r²SCAN molecular dynamics gives the recoil ejection of F from the surface of F/W(110) at a coverage of 4.7 atoms/nm² (single trajectory, topmost F bonded to 2 W atoms of the slab and given 5.708 eV of kinetic energy along the outward normal, 0.85 nm² supercell, T = 0 K) (remark: may be off, as the trajectory didn't conserve energy well) a ΔE_pot(t = 7.31 fs) of 1.07 eV, a ΔE_pot(t = 15.82 fs) of 2.55 eV, a ΔE_pot(t = 24.42 fs) of 3.50 eV, a ΔE_pot(t = 37.1 fs) of 4.24 eV, a ΔE_pot(t = 52.54 fs) of 4.51 eV and a ΔE_pot(t = 67.38 fs) of 4.61 eV. r²SCAN molecular dynamics gives one impact of a neutral 25 eV Ar atom on bare monoclinic HfO2(-111) slab (incidence along the surface normal, impact parameter 0.80 Å with respect to O at 1.2 Å depth and 1.59 Å with respect to Hf at 1.2 Å depth, surface temperature 0 K, depth counted downward from the top host atom) (remark: one trajectory, not a mean) a ΔE_pot(t = 36.4 fs) of 13.14 eV, a ΔE_pot(t = 52.4 fs) of 14.97 eV, a ΔE_pot(t = 101 fs) of 14.23 eV, a ΔE_pot(t = 131 fs) of 13.71 eV, a ΔE_pot(t = 146 fs) of 11.65 eV and a ΔE_pot(t = 176 fs) of 10.58 eV. r²SCAN molecular dynamics predicts that the recoil ejection of SiF from the surface of Si(100)-(2×1):Cl surface (one Cl per dimer atom) after substitution of F for Cl at 5.1 sites/nm² (recoil: 8.482 eV to whole SiF, direction: outward normal, Si-Si bonds to surface: 3, depth of group's Si below highest atom: 1.93 Å, cell: 1.18 nm², temperature: 0 K, one trajectory) has a ΔE_pot(t = 103.2 fs) of 6.47 eV, a ΔE_pot(t = 126.07 fs) of 6.68 eV and a ΔE_pot(t = 155.49 fs) of 6.78 eV.